DFT results

formula, symmetry, system, functional, remark, result
"isolated Mo adatom on the clean, Ti-terminated TiN(111) surface", -, -, r2SCAN+rVV10, this method missed its lab check on metal adatoms; the program warned about an electronic state; the slab's magnetism may be an artefact, "E_ads (vs. isolated atom, negative = bound) -3.976 eV"
solid Ga(C14H28NSi3)(Et)2 (C14H28NSi3 has SMILES C[Si](C)(C)[C-]([Si](C)(C)C)[Si](C)(C)c1ccccn1), -, "P-1 molecular solid, 2 f.u. in each primitive cell, hypothetical packing borrowed from the analogous aluminum compound", rev-vdW-DF2, this method missed its lab check on differences between like compounds; this functional's sublimation energies depend on the pseudopotentials, energy of sublimation in the static-lattice approximation 135.8 kJ mol⁻¹; approximate solid-to-gas enthalpy change at 298 K (static energy change − 2RT) 130.8 kJ mol⁻¹; negative of the intermolecular contribution to the lattice energy (−U_inter) 139.7 kJ mol⁻¹; single-molecule energy change on optimisation in vacuo from the solid-state geometry -3.9 kJ mol⁻¹
an O vacancy with added F near the interface of amorphous HfO2 on amorphous InGaZnO4, -, 2.4 Å into the amorphous InGaZnO4 from interface 1, r²SCAN, one site in one model; includes a wider rearrangement of the stack; a lower structure may be missing; not checked against measurements, "energy of reaction for passivation, atoms referenced to F2 molecules, Fermi energy at midgap of a-InGaZnO4 (negative = exothermic) -3.16 eV; passivation reaction energy at the midgap Fermi level of amorphous InGaZnO4, HF consumed and 1/2 H2 formed (negative if exothermic) -0.34 eV"
amorphous indium gallium oxide with an atomic In:Ga ratio of 1:5, -, "O atom (bonded to 1 In and 2 Ga; 2.72 Å from the defect) at interstitial H (charge -1; as H on metal; nearest metals Ga at 1.7 Å, Ga at 1.8 Å, Ga at 2.3 Å, Ga at 2.8 Å and In at 3.3 Å)", LAK on r2SCAN geometries, such values missed their lab check; a learned potential made the glass; usually not the lowest form at this charge, ¹⁷O C_Q 6.07 MHz
(50-52) twin–matrix interface in TaN (structure type WC), -, -, LAK + Landauer transport, "the same calculation in r2SCAN missed its lab check on pure metals' clean boundaries; a lower structure may exist; sensitive to the cell, as the crystal has few channels", RA 173 fΩ m²; 1 − T̄ (T̄ = mean electron transmission probability) 82.8 %; G/A (Landauer) 0.004800 ×10¹⁵ S/m²
"polar orthorhombic HfO2 containing Si on 12.5% of the cation sites in a planar arrangement, adjacent cation planes normal to the a axis being filled in turn", -, "fully relaxed (zero stress), Hf28Si4O64 supercell, single ferroelectric domain, Voigt axes 1 ∥ long lattice vector and 3 ∥ P counted from fluorite", GGA-PBEsol, not checked against measurements, elastic modulus C11 350 GPa; elastic modulus C22 372 GPa; elastic modulus C33 374 GPa; elastic modulus C23 137 GPa; elastic modulus C13 113 GPa; elastic modulus C12 143 GPa
hexagonal La2O3, P-3m1, "Cr on La's site, with the pure elements as reservoirs", HSE, a hybrid suits this metal reservoir poorly; not checked against measurements, formation energy with the Fermi level at midgap 4.49 eV; equilibrium charge state for a mid-gap Fermi level 1 e; formation energy E_f of the defect with charge +3 for a Fermi level at the top of the valence band -0.42 eV; formation energy E_f of the defect with charge +2 for a Fermi level at the top of the valence band 0.54 eV; formation energy E_f of the defect with charge +1 for a Fermi level at the top of the valence band 1.86 eV; formation energy E_f of the defect with charge 0 for a Fermi level at the top of the valence band 4.70 eV
low-density amorphous InGaZnO4 (4.75 g/cm³), -, "In atom (with a share of the trapped electrons; neighbours O at 2.04, 2.12 and 2.17 Å; nearest metal In at 2.77 Å; 2.07 Å from the defect) at an O vacancy (charge 0; the missing O was bonded to 2 In and 1 Zn; nearest metals In at 2.1 Å, In at 2.2 Å, Zn at 2.5 Å, Zn at 2.8 Å and Zn at 3.6 Å)", r2SCAN ΔSCF, not checked against measurements; a learned potential made the glass, XPS chemical shift ΔEb of the In 3d level relative to its mean in the defect-free film 0.16 eV